compound & symmetry & case & theory & remark & result \\
\hline
TaOsAgO6 & P312 & (0001) in-plane biaxial strain of +2% & r2SCAN & doubtful & total energy per atom referenced to zero strain 8.679 meV per atom \\
CoAg & R-3m & (0001) in-plane biaxial strain of -0.8% & r2SCAN & - & net magnetization 0.9 Bohr magnetons per atom \\
Mg2Al & P21/m & - & OFR2 & - & mean atomic volume 20 Å3/atom \\
Co2PtCu8 & C2/m & - & EAM (force field) & without LO-TO splitting & highest optical phonon frequency at Γ 283 cm⁻¹ \\
NbMo3Se6Te2 & P3m1 & - & v2-sregTM & - & theoretical E_gap 0.0 eV \\
LiCu3ZrTe4 & P-43m & - & PBEsol & without LO-TO splitting & highest optical phonon frequency at Γ 360 cm⁻¹ \\
KRb2Ag3BiSb & R3m & - & optB88-vdW & - & reciprocal of the direction-averaged inverse hole effective mass 0.743 m_e \\
KLuO2 & P63/mmc & external pressure of 20 GPa & PBEsol0 & - & theoretical E_gap 6.2 eV \\
TiSn4S4Se6 & P3m1 & - & HSE06+D3(BJ) & - & theoretical E_gap 1.0 eV \\
ordered Mg0.2Hg0.8S & P3m1 & P3m1-ordered, unlike-pair fraction 10% & r2SCAN-L & doubtful: it includes the strain energy of another functional's geometry & energy measured from that of the P3m1 ordering with an unlike-pair fraction of 20% -1.015 meV per atom \\
PdNi2AgIn6 & Pm & - & LDA & doubtful: it includes the strain energy of another functional's geometry & formation energy -0.2 eV per atom \\
ordered Ba0.5Ca0.5AgAs & P-3m1 & +1.5% axial strain along [11-20] at fixed cross-section & evGW0@r2SCAN & - & theoretical E_gap 0.2 eV \\
YAu2Al2 & I4/mmm & - & PET-MAD-S 1.6 (machine-learned potential) & - & elastic constant C44 36.97 GPa; Hill-averaged Poisson ratio 0.374; polycrystalline P-wave velocity 4.006 km/s; speed of sound (shear waves, polycrystal) 1.798 km/s; Debye temperature from elastic wave velocities 223.8 K \\
B3AlNAs3 & P3m1 & - & HSE06 & - & minimum optical phonon frequency ω_min at the Γ point (imaginary modes negative) -267.3 cm⁻¹ \\
RbUO3Cl & P21/m & - & r2SCAN & - & minimum optical phonon frequency ω_min at the Γ point (imaginary modes negative) 38.59 cm⁻¹; one-third of the trace of the high-frequency dielectric tensor 3.321; zero-frequency electronic refractive index (directional average) 1.822 \\
Sn2BiAsSe2S3 & Cm & - & PBEsol & - & mean atomic volume 25 Å3/atom \\